Q: What does transition-state theory on HSE06-D3(BJ)//r2SCAN+rVV10 give for the reaction C3H9OSi* + H2 → C3H10OSi + H* at a full inhibitor layer of (dimethylamino)trimethylsilane (bound by SiMe3(NMe2) + H* → SiC3H9* + C2H7N; 3.9 per nm²) on amorphous Ta₂O₅ with 4.7 OH/nm² (A = 1.27 nm², P = 10 Pa) (remark: r2SCAN+rVV10 missed its lab check on layers' densities and losses; one patch of a glass that a learned potential made; the loss may only thin the layer; the slab has a lower form)?
A: The log10 of net reaction events per site per second at 150 °C, disregarding competing reactions is -16.3, the log10 of net reaction events per site per second at 250 °C, disregarding competing reactions is -12.3, the log10 of net reaction events per site per second at 350 °C, disregarding competing reactions is -9.9 and the log10 of net reaction events per site per second at 450 °C, disregarding competing reactions is -8.2.

Task: estimate the one-shot HSE06 on r2SCAN+rVV10 orbitals and geometries result for a free-standing (100) slab of antipolar orthorhombic (Pbca) HfO₂ with 6 cation layers (clean (2×1) slab, indexed to a 10.0 Å × 5.2 Å × 5.0 Å cell) (remark: not checked against measurements).
Answer: specific surface energy (mean of both faces) 1.76 J m⁻², energy with respect to the bulk monoclinic (P21/c) phase 538.9 meV per cation and relative energy of the parent bulk polymorph, referenced to bulk monoclinic P21/c 56.9 meV per cation